First-principles data

1. Mn3Cr3Nb2O16 [P1]: r2SCAN+U m<sub>h</sub>* (10° from a*) 4.5 m_e, m<sub>h</sub>* (17° from b) 7.5 m_e, m* of holes at 20° from the c-axis 8.8 m_e